Calculated properties

surface dissociation step AlHCl* + * → AlCl* + H* on Al/Sc-terminated Al₃Sc(111) by harmonic transition-state theory on rev-vdW-DF2 (remark: this method missed its lab check on barriers) -> log10 of the forward rate constant in s⁻¹ at 200 °C 9.1, log10 of the forward rate constant in s⁻¹ at 300 °C 9.8, log10 of the forward rate constant in s⁻¹ at 400 °C 10.4, log10 of the reverse rate coefficient in s⁻¹ per surface site at 300 °C, for unit coverages of the reacting species 8.6
cobalt metal (Co) in P6₃/mmc, (0001) cleavage with Ga replacing Co atoms at the fracture plane, 4.78 Ga per nm² or 1 per 4 primitive cells of the plane, neutral cell, cut between atomic planes 1.98 Å apart by PBEsol -> rigid decohesion energy at an opening of 2.2 Å 4.217 J/m2, unrelaxed cleavage energy at full separation 4.521 J/m2
amorphous Si3N4 with 4.3 NH2 and 4.3 NH per nm², reaction N-H* + benzaldehyde → N-(benzaldehyde·H)*, 1.16 nm² cell by r2SCAN+rVV10 (remark: one patch of a glass that a learned potential made; the slab has a lower form) -> Bader charge on the reacting O atom in the transition state -1.21 e, Bader charge on the reacting C atom in the transition state 0.90 e
elemental silicon (Si), nearest-neighbor Al_{Si}–Al_{Si} pair, charge -1, spin 1/2, about D3d symmetry, nucleus: Si with 4 Si at 2.35 to 2.36 Å, 7.59 Å from the atom with the most spin, mean of 6 alike by r2SCAN on HSE06 geometries (remark: the isotropic part lacks core polarization) -> ²⁹Si Fermi contact term -3.69 MHz, anisotropic part b of the silicon-29 hyperfine interaction (where A∥ = a + 2b) -0.92 MHz